First-principles data

| compound | space group | system | experimental value | functional | remark | calculated band gap [eV] |
|---|---|---|---|---|---|---|
| Se2Br | No. 62 | - | - | hybrid DFT (HSE06) | - | 1.31 |
| BeMgB4C4 | No. 8 | - | - | hybrid DFT (HSE06) | - | 1.11 |
| Li6SbH2I | No. 225 | - | - | hybrid DFT (HSE06) | - | 2.33 |
| germanium(IV) nitride | No. 70 | - | - | hybrid DFT (HSE06) | - | 3.26 |
| K8Os3Nb5O24 | Pm-3m | - | - | hybrid DFT (HSE06) | - | 0.48 |
| alpha-quartz silicon dioxide | - | - | band gap 9.0 eV (quartz, approximate) | DFT (r2SCAN) | - | 6.59 |
| PbTa2Se | No. 129 | - | - | DFT (r2SCAN) | - | 0.00 |
| CoMo | No. 11 | - | - | DFT (r2SCAN) | - | 0.00 |
| yttrium zirconate | No. 8 | - | - | DFT (r2SCAN) | - | 4.14 |
| α-lithium aluminum oxide | - | - | - | GW (G0W0@r²SCAN) | - | 10.10 |
| K3OsNb2O9 | P-3m1 | - | - | hybrid DFT (HSE06) | - | 1.37 |
| ordered Sn0.375Ge0.625 | No. 11 | - | - | DFT (r2SCAN) | - | 0.00 |
| NiAs-type vanadium monotelluride | No. 194 | - | - | hybrid DFT (HSE06) | - | 1.36 |
| Hg3AgSi2OF13 | No. 160 | - | - | an optimally tuned hybrid with spin-orbit coupling | - | 4.21 |
| palladium(II) fluoride | No. 14 | treated as non-magnetic | - | DFT (r2SCAN) | - | 0.89 |
| Ru3Ba2O8 | No. 12 | - | - | hybrid DFT (HSE06) | - | 1.93 |
| WCu2O6 | No. 2 | - | - | DFT (r2SCAN) | - | 0.18 |
| GeTeSe | No. 24 | - | - | r²SCAN+rVV10 | - | 0.83 |
| Bi3GaSe6 | P21/m | - | - | r²SCAN+rVV10 | - | 1.30 |
| SnPbTl8Te6 | No. 87 | - | - | hybrid DFT (HSE06) | without spin-orbit coupling | 0.31 |
| Ni7Ba12Na2O27 | No. 150 | - | - | DFT (r2SCAN) | - | 0.00 |
| tetragonal scheelite BVO | - | - | - | hybrid DFT (HSE06) | - | 3.29 |
| BiYO | No. 166 | - | - | r²SCAN+rVV10 | - | 0.00 |
| YGe3N5 | No. 187 | - | - | DFT (r2SCAN) | - | 0.64 |
| YLiTeSe | No. 160 | - | - | hybrid DFT (HSE06) | - | 1.76 |
| Mn4MgLi3SiAs3 | No. 25 | - | - | DFT (r2SCAN) | - | 0.00 |
| Ti3AlO6 | No. 33 | - | - | DFT (r2SCAN) | - | 0.09 |
| Cr3VB8 | No. 166 | - | - | hybrid DFT (HSE06) | - | 0.00 |
| Au2Cu2O5 | No. 88 | - | - | r²SCAN+U | - | 0.62 |
| TaInS4 | No. 13 | - | - | HSE06+D3 | - | 1.08 |
| vanadium oxyphosphate | No. 12 | - | - | TASK | - | 1.88 |
| ScCrF5 | P21/m | - | - | r²SCAN+U | - | 2.82 |